Fe4Co (space group Fmmm, No. 69)
functional: DFT-r2SCAN
bare intraband plasma frequency ħω_p: 6.42 eV
minimum Drude plasma frequency over polarization directions: 6.24 eV
lowest plasmon energy ħω_pl: 7.07 eV
quasi-static Q_LSPR (−ε1/ε2) at 633 nm: 0.15
solar energy absorption of an opaque layer: 37 %
light transmittance τv of a 10 nm layer: 25 %

SrCo3Ge2 (space group P63/mmc)
functional: DFT-r2SCAN
bare intraband plasma frequency ħω_p: 3.44 eV
minimum Drude plasma frequency over polarization directions: 1.21 eV
lowest plasmon energy ħω_pl: 14.83 eV
quasi-static Q_LSPR (−ε1/ε2) at 633 nm: 0.23
solar energy absorption of an opaque layer: 45 %
light transmittance τv of a 10 nm layer: 38 %

Ta3Rh2Ir (space group P4/mmm, No. 123)
functional: DFT-r2SCAN
bare intraband plasma frequency ħω_p: 7.22 eV
minimum Drude plasma frequency over polarization directions: 6.97 eV
solar energy absorption of an opaque layer: 37 %
light transmittance τv of a 10 nm layer: 17 %
width of the hyperbolic frequency range: 0.00 eV
mean imaginary part of the interband dielectric function from 800 to 2500 nm: 18

SrCuSn6 (space group P4/mmm)
functional: DFT-r2SCAN
bare intraband plasma frequency ħω_p: 5.05 eV
lowest plasmon energy ħω_pl: 12.49 eV
quasi-static Q_LSPR (−ε1/ε2) at 633 nm: 0.61
solar energy absorption of an opaque layer: 28 %
light transmittance τv of a 10 nm layer: 17 %
width of the hyperbolic frequency range: 0.00 eV

CaPd2Cu3 (space group P6/mmm, No. 191)
functional: DFT-r2SCAN
bare intraband plasma frequency ħω_p: 5.31 eV
lowest plasmon energy ħω_pl: 7.59 eV
quasi-static Q_LSPR (−ε1/ε2) at 633 nm: 0.52
solar energy absorption of an opaque layer: 38 %
light transmittance τv of a 10 nm layer: 36 %
width of the hyperbolic frequency range: 0.00 eV

YCu2In3 (space group P6/mmm, No. 191)
functional: DFT-r2SCAN
bare intraband plasma frequency ħω_p: 4.41 eV
minimum Drude plasma frequency over polarization directions: 4.25 eV
lowest plasmon energy ħω_pl: 12.34 eV
quasi-static Q_LSPR (−ε1/ε2) at 633 nm: 0.28
solar energy absorption of an opaque layer: 38 %
light transmittance τv of a 10 nm layer: 18 %

HfPdAg (space group Cmcm, No. 63)
functional: DFT-r2SCAN
bare intraband plasma frequency ħω_p: 4.44 eV
minimum Drude plasma frequency over polarization directions: 3.98 eV
lowest plasmon energy ħω_pl: 11.33 eV
solar energy absorption of an opaque layer: 53 %
light transmittance τv of a 10 nm layer: 27 %
width of the hyperbolic frequency range: 0.00 eV

ScRhCuSn (space group F-43m, No. 216)
functional: DFT-r2SCAN
bare intraband plasma frequency ħω_p: 4.46 eV
lowest plasmon energy ħω_pl: 13.97 eV
quasi-static Q_LSPR (−ε1/ε2) at 633 nm: 0.19
solar energy absorption of an opaque layer: 48 %
light transmittance τv of a 10 nm layer: 35 %
mean imaginary part of the interband dielectric function from 800 to 2500 nm: 19

TiPd8Cu2 (space group C2/m, No. 12)
functional: DFT-r2SCAN
bare intraband plasma frequency ħω_p: 3.35 eV
minimum Drude plasma frequency over polarization directions: 3.20 eV
lowest plasmon energy ħω_pl: 8.15 eV
quasi-static Q_LSPR (−ε1/ε2) at 633 nm: 0.55
solar energy absorption of an opaque layer: 31 %
light transmittance τv of a 10 nm layer: 17 %

CaPd6Zn5 (space group Cmmm, No. 65)
functional: DFT-r2SCAN
bare intraband plasma frequency ħω_p: 5.59 eV
minimum Drude plasma frequency over polarization directions: 4.66 eV
lowest plasmon energy ħω_pl: 11.32 eV
quasi-static Q_LSPR (−ε1/ε2) at 633 nm: 0.61
solar energy absorption of an opaque layer: 35 %
light transmittance τv of a 10 nm layer: 37 %

Ti3In (space group I4/mmm)
functional: DFT-r2SCAN
bare intraband plasma frequency ħω_p: 2.21 eV
lowest plasmon energy ħω_pl: 14.50 eV
quasi-static Q_LSPR (−ε1/ε2) at 633 nm: 0.03
solar energy absorption of an opaque layer: 43 %
light transmittance τv of a 10 nm layer: 22 %
mean imaginary part of the interband dielectric function from 800 to 2500 nm: 35

La2Rh3AgGe4 (space group P-4m2, No. 115)
functional: DFT-r2SCAN
bare intraband plasma frequency ħω_p: 3.98 eV
minimum Drude plasma frequency over polarization directions: 2.63 eV
lowest plasmon energy ħω_pl: 14.96 eV
quasi-static Q_LSPR (−ε1/ε2) at 633 nm: 0.33
solar energy absorption of an opaque layer: 40 %
light transmittance τv of a 10 nm layer: 40 %